Calculated properties

Nb3SiTe6 [Pnma], (010) surface, ending in 3 Te over Nb3Si by r²SCAN+rVV10 -> work function 4.97 eV
zircon-type YPO4, N-for-O substitution by HSE06 -> (+/0) CTL above the VBM 1.36 eV, (+/0) CTL below the CBM 6.46 eV, (0/−) CTL above the VBM 2.82 eV, (0/−) CTL below the CBM 5.01 eV
RbCeTe2 [R-3m], (10-11) surface, ending in half a plane of Rb over Te, from the bulk band edges by r²SCAN+rVV10 -> IP 3.67 eV
Ga4AlSb5 [R3m, No. 160], Sb-on-Ga antisite, at (0, 0, 0), Wyckoff 3a by r²SCAN+rVV10 with HSE06 band edges (remark: further charges may be stable) -> unpaired electron count at charge +2 0.00, unpaired electron count at charge +1 1, unpaired electron count at charge 0 0.00